DFT results

Calculations on S at a vacancy trap on the C sublattice of WC (P-6m2) (sulfur with 6 W and 8 C in its coordination shell) with r2SCAN meta-GGA yield a minimum S-W distance of 2.30 Å, a minimum S-C distance of 2.85 Å and a d(S–V_C) with the vacancy at the nearest ideal C site of 0.00 Å.